First-principles data

GGA-PBEsol run on (11-20) Ru4Mo3W surface [No. 187], 6.9-Å-thick slab finished: γ_surf = 3.1 J/m²